Calculated properties

| formula | case | theory | remark | result |
|---|---|---|---|---|
| amorphous HfO2 with 6.7 OH per nm² | reaction O-H* + GeCl4 → O-GeCl3* + HCl, 1.19 nm² cell, gas at 10 Pa | transition-state theory on ωB97M-V//r2SCAN+rVV10 | not checked against measurements; one patch of a glass that a learned potential made | kB T² d ln k_des/dT for the gaseous product at 250 °C 0.27 eV; lg(k_des/s⁻¹) for gaseous product desorption, T = 250 °C 11.9 |
| bare (100) face of TiN | reaction [C4H9S]* + Ru(EtCp)(NC4H4) → EtCp* + [C4H9S]Ru(NC4H4) (Ru(EtCp)(NC4H4) = (ethylcyclopentadienyl)(pyrrolyl)ruthenium) at a full inhibitor layer of butanethiol (bound by BuSH → C4H9S* + ½ H2; 5.6 per nm²), less one molecule per cell,, lateral cell area 1.78 nm², under 10 Pa of gas | transition-state theory on rev-vdW-DF2//r2SCAN+rVV10 | not checked against measurements; from a constrained structure, not a true saddle; its electronic state is in doubt; the final products' energy is unknown; the reference layer relaxed to a lower form; with estimated vibrations | log10 of the net turnover frequency in s⁻¹ at 150 °C, neglecting competing reactions -50.9; log10 of the net turnover frequency in s⁻¹ at 250 °C, neglecting competing reactions -41.4; log10 of the net turnover frequency in s⁻¹ at 350 °C, neglecting competing reactions -34.9 |